Compound & Symmetry & Case & Theory & Remark & Total magnetic moment per atom [Bohr magnetons per atom] \\
\hline
Zn2Gd & Fd-3m & - & WC & - & 0.00 \\
Mg5FeNi2O8 & P4/mmm, No. 123 & - & DFT (r2SCAN) & not the ground state & 0.50 \\
FeCuGa2 & P4/mmm, No. 123 & - & BEEF-vdW & - & 0.44 \\
IrCo2NiGa4 & R-3m, No. 166 & - & HSE12s & - & 0.39 \\
Sr2OsBiO6 & R-3, No. 148 & - & hybrid DFT (HSE06) & - & 0.30 \\
AuCu3-type UPb3 & Pm-3m & - & LDA (VWN) & not the ground state & 0.62 \\
NiCO5 & P1, No. 1 & parallel spin configuration & hybrid DFT (HSE06) & - & 0.29 \\
Fe3Pt2Pd5 & P4/mmm, No. 123 & - & DFT (LDA) & - & 1.06 \\
LaGdGeN2O2 & P3m1 & - & B3PW91 & - & 1.00 \\
HfVBr6 & P-31m, No. 162 & parallel spin configuration & rev-vdW-DF2+SOC & - & 0.37 \\
TaTiMn4B2 & Amm2, No. 38 & [100] axis strained uniaxially by +1.6% & DFT (PBEsol) & - & 0.14 \\
MnFe3 & R-3m, No. 166 & - & DFT (LDA) & - & 1.69 \\
CaLaGdCu6 & P-6m2, No. 187 & - & hybrid DFT (HSE06) & - & 0.85 \\
K2NaUCl6 & Fm-3m & - & SOGGA & - & 0.30 \\
MnTe2 & R-3m & -1.6% biaxial strain in the (0001) plane & rev-vdW-DF2 & - & 0.89 \\
MnCoBi3 & Cmmm, No. 65 & - & DFT (PBEsol) & - & 0.78 \\
K2FeRuO6 & R3m, No. 160 & - & DFT (PBEsol) & - & 0.13 \\
MgCoIrSn & F-43m, No. 216 & - & PBEsol+SOC & - & 0.08 \\
CrBi4Te7 & C2/m, No. 12 & - & MS-B86bl & - & 0.33 \\
CsMnOSe & P4/nmm, No. 129 & - & DFT (r2SCAN) & not the ground state & 1.00 \\
VO2 (vanadium(IV) oxide) & Pa-3, No. 205 & fixed SnO2 cell & DFT (PBEsol) & - & 0.33 \\
NbVI6 & P-31m, No. 162 & ε = +1.5% along [11-20], all other strain components zero & r2SCAN+D3(BJ) & - & 0.25 \\
Pt5Ni7 & C222 & - & EV93 & - & 0.53 \\
Nb2CoIrNi8 & P-4m2 & +1.6% uniaxial strain along [100], other dimensions held & DFT (PBEsol) & - & 0.25 \\
Rh2CoPtAl4 & R-3m & +2% biaxial strain in the (0001) plane & hybrid DFT (HSE06) & - & 0.23 \\
TaFeIrNi & Pmmm, No. 47 & - & DFT (PBEsol) & - & 0.40 \\
FeSnAl & I4mm & - & r2SCAN+SOC & - & 0.33 \\
VMn2Ge & P4/mmm, No. 123 & (100) plane strained biaxially by -1.2% & AM05 & - & 0.22 \\
Sr3MnBi2O9 & P-3m1, No. 164 & - & DFT (LDA) & - & 0.21 \\
Pt2FeNi2Si2 & C2/m, No. 12 & 120° spin spiral & DFT (r2SCAN) & - & 0.00 \\
URh2Si2 & I4/mmm, No. 139 & (110) plane strained biaxially by +3.6% & DFT (PBEsol) & - & 0.00 \\
NbZrVS6 & P3m1, No. 156 & - & rev-vdW-DF2 & - & 0.12 \\